Sr(SH)₂·2H₂O (C2/m, No. 12)
functional: r2SCAN+rVV10
energy above hull: 24 meV/atom
cohesive energy: 3.59 eV/atom
density: 2.24 g/cm³

CsHgNpTe₃ (Cmcm, No. 63)
functional: r2SCAN+rVV10
energy above hull: 0.0 meV/atom
cohesive energy: 3.38 eV/atom
density: 6.98 g/cm³
formation energy with spin-orbit coupling: -1.027 eV/atom